Computed values

According to HSE06 (relaxed in HSE06), O interstitial in 4:2:3 (In:Ga:Zn) amorphous In-Ga-Zn oxide (at a site where it rests at charge 0 as a peroxide ion, with O bonded to In at 2.11 Å, In at 2.29 Å, and O bonded to In at 2.17 Å, In at 2.21 Å) (remark: a learned potential made the glass; not checked against measurements, and a related check on crystals missed; one site in one model) has a charge-state transition level (-/0) under the CBM of 0.32 eV, a charge-state transition level (2-/-) under the CBM of 0.85 eV, a charge-state transition level (2-/0) referenced to the VBM of 1.68 eV, a charge-state transition level (-/0) referenced to the VBM of 1.95 eV and a charge-state transition level (2-/-) referenced to the VBM of 1.41 eV.
According to r2SCAN+rVV10 on r2SCAN geometries, an isolated In atom dissolved in a-SiO$_{2}$ (OH:Si = 1:6) (charge +1, Fermi level at mid-gap, mean over cells' lowest sites) (remark: not checked against measurements; the glass is a bond-switching model) has an E$_{sol}$ (ref. bulk In) of -0.05 eV and a solution energy with a gas-phase In atom as reference of -2.69 eV.
According to r2SCAN, vanadium on the silicon sublattice at the Si core of a basal 90° Shockley partial in SiC (silicon carbide) [P6$_{3}$mc, no. 186] (4H polytype, Burgers vector 1/3⟨1-100⟩, line along ⟨11-20⟩, glide plane (0001), core structure: glide set, with the double-period reconstruction, one defect per 12.3 Å of line) (remark: this method missed its lab check in Si) has a binding energy to the dislocation in charge state 0 (positive = attractive) of 0.90 eV, a binding energy to the dislocation in charge state +1 (positive = attractive) of 0.52 eV and a binding energy to the dislocation in charge state -1 (positive = attractive) of 1.07 eV.
According to ωB97M-V//ωB97X-D3(BJ), the gas-phase DEA pathway of AlCl2(NH3) with AlCl2⁻ as the ionic fragment and NH3 as the neutral fragment (remark: not checked against measurements) has a thermochemical threshold at 0 K of -1.31 eV.
According to optB88-vdW//rev-vdW-DF2, bond cleavage in HCOOH* yielding COOH* and H* on the (0001) facet of Ru after preadsorption of 1.9 C5H4Et per nm² (1.59 nm² cell) (remark: not checked against measurements) has a reaction energy E$_{rxn}$, non-interacting separate adsorbates of -0.69 eV.
At the transition-state theory on HSE06-D3(BJ)//r2SCAN+rVV10 level, the reaction Ru(tmm)(CO)3 → Ru(tmm)(CO)2* + CO (Ru(tmm)(CO)3 = tricarbonyl(trimethylenemethane)ruthenium) at a full inhibitor layer of trimethoxy(propyl)silane (bound by Si(nPr)(OMe)3 + H* → SiC5H13O2* + CH4O; 2.0 per nm²), less one molecule per cell, on native oxide of tungsten, modeled as amorphous WO$_{3}$ with 4.1 OH per nm² (1.46 nm² cell, gas at 10 Pa) (remark: not checked against measurements; from a constrained structure, not a true saddle; one patch of a glass that a learned potential made; with estimated vibrations) shows a base-10 logarithm of the unimolecular rate constant from the adsorbed state in s⁻¹ at 250 °C of -8.0.
At the PBE0-D3(BJ)//ωB97X-D3(BJ) level, the gas-phase dissociation ScS → Sc + S (remark: not checked against measurements) shows a dissociation energy at 0 K of 4.99 eV.
At the r2SCAN level, an O atom (bonded to 3 In and 1 Ga; 3.06 Å from the defect) at an O vacancy holding two H (charge +2; as one H on metal and a hydroxyl; the missing O was bonded to 1 In and 2 Ga; nearest metals Ga at 1.7 Å, Ga at 2.2 Å, In at 2.4 Å, In at 3.2 Å and Ga at 3.4 Å) in a-InGaO (In:Ga = 3:1) (remark: such values missed their lab check; a learned potential made the glass; includes a lasting rearrangement of the glass) shows a ¹⁷O QCC (C_Q) of 1.22 MHz and a quadrupolar asymmetry of 0.74.
At the PBEsol level, polar orthorhombic (Pca21) ZrO2 with Si on 6.25% of the cation sites, with the dopants filling adjacent cation planes in turn, normal to the polar phase's c axis (stress-free, Zr30Si2O64 cell, lowest unconstrained path found for polarization reversal in 32 formula units) (remark: not checked against measurements; the path passes a structure below both polar states) shows a ferroelectric switching barrier of 2.6 meV per formula unit.
At the optB88-vdW//rev-vdW-DF2 level, bond cleavage in adsorbed HCHO yielding HCO* + H* on the Mo/Si termination of tetragonal MoSi$_{2}$(110) (remark: not checked against measurements) shows a reaction energy E$_{rxn}$, non-interacting separate adsorbates of 0.02 eV.
At the r2SCAN-D4/SMD//B3LYP-D4 with no outer waters level, the reaction of [Ge(OH)$_{6}$]²⁻ with C$_{3}$H$_{4}$O$_{4}$ in water to give [Ge(C$_{3}$H$_{2}$O$_{4}$)(OH)$_{4}$]²⁻ plus 2 H$_{2}$O (ligand, in any protonation state: malonate) (remark: not checked against measurements, and ωB97M-V/SMD's mean absolute error on binding constants is 8.1 log units) shows a log10 equilibrium constant (25 °C) of 20.6.
According to r2SCAN+rVV10, Si$_{2}$H$_{6}$ on the 0.5 ML threefold-O (2×1) precovered Mo(110) surface (coverage 0.89 per nm², intact) (remark: partly dissociated, with a bond stretched by over 18%) has a minimum Si-Mo distance between adsorbate Si and surface Mo of 2.56 Å, a minimum H-Mo distance between adsorbate H and surface Mo of 1.87 Å, a largest Δd(Si-Si) on adsorption of 0.486 Å and a largest change in d(Si–H) from the free to the adsorbed molecule of 0.240 Å.
At the transition-state theory on HSE06-D3(BJ)//r2SCAN+rVV10 level, the etch step *Ge + *OH + HF(g) → *Ge-F + H2O(g) (HF turning OH into H2O; once the site has reacted with 1 HF) on adsorbate-free rutile-type GeO$_{2}$(110) (1.07 nm² cell) (remark: not checked against measurements; sensitive to the slab's thickness; the products lie above the transition state) shows a log10 r (r in s⁻¹ per free site) from the gas phase at 1 Torr, 600 °C of 4.4, a log10 of the unimolecular rate constant in s⁻¹ at 25 °C, adsorbed state to transition state of 11.3, a log10 of the unimolecular rate constant in s⁻¹ at 250 °C, adsorbed state to transition state of 11.7 and a log10 of the unimolecular rate constant in s⁻¹ at 600 °C, adsorbed state to transition state of 12.0.
According to a collision-limit estimate on ωB97M(2)//PBE0-D3(BJ) with Lindemann falloff, the gas-phase reaction CH2CHCCH → CHCHCCH + H (remark: not checked against measurements) has a log10 of an upper bound on the rate constant in s⁻¹ at 300 °C, in 100 Pa of N$_{2}$ of -26.4.
At the LAK level, Zr$_{5}$GeSb$_{3}$ [P6$_{3}$/mcm, no. 193] (r2SCAN structure) shows a ballistic-limit conductance per cross-sectional area, current crossing the (0001) plane of 0.365 ×10¹⁵ S/m², a ballistic-limit conductance per cross-sectional area, current crossing the (10$\bar{1}$0) plane of 0.253 ×10¹⁵ S/m², a ballistic-limit conductance per cross-sectional area, current crossing the (11$\bar{2}$0) plane of 0.255 ×10¹⁵ S/m² and a ballistic-limit conductance per cross-sectional area, current crossing the (10$\bar{1}$1) plane of 0.327 ×10¹⁵ S/m².
According to r2SCAN+rVV10, a 3-atom Mn cluster on monolayer WS2 (lowest heaped or upright form) (remark: its magnetic state differs between methods) has a min. d(Mn–Mn), intracluster of 2.32 Å, a shortest bond length to surface S of 2.14 Å, a Σq_Bader over the cluster atoms of 1.14 e, a cluster net spin magnetic moment from Hirshfeld analysis of 8.4 μ_B and a cluster/support interaction energy with the isolated cluster kept at its adsorbed geometry (positive for attraction) of 2.17 eV.